| formula | space group | method | remark | incompressibility [GPa] |
|---|---|---|---|---|
| K2CdCl2Br2 | I4/mmm, No. 139 | DFT-PBEsol | - | 21 |
| CaMnS2O8 | C2/m, No. 12 | MACE-MPA-0 (machine-learned potential) | - | 57 |
| Ta2CuAl3 | R-3m | EAM (force field) | doubtful: it relaxed to a cell whose proportions differ from the given one's by over 8% | 116 |
| CdHe2TiF6 | Fm-3m, No. 225 | DFT-PBEsol | - | 77 |
| HfTi2Zr6Ag3 | Cmmm, No. 65 | PET-MAD-S 1.6 (machine-learned potential) | doubtful: it relaxed to a cell whose proportions differ from the given one's by over 8% | 93 |
| CsRbNa2S2 | P4mm, No. 99 | PET-OMAD-S+D3(BJ) (machine-learned potential) | - | 27 |
| MgCdZnS3 | P1, No. 1 | DFT-r2SCAN | - | 65 |
| K4Li4TeSe3 | Pm, No. 6 | DFT-PBEsol | - | 23 |
| Cu3PSSe3 | Cm, No. 8 | PET-OMat-S (machine-learned potential) | - | 69 |
| MgLaLuSiO6 | R3, No. 146 | DFT-PBEsol | - | 163 |
| Ni6GeAs | P4/mmm, No. 123 | DFT-PBEsol | - | 215 |
| ZnV4GaC2 | P-6m2, No. 187 | PET-OMAD-S (machine-learned potential) | - | 163 |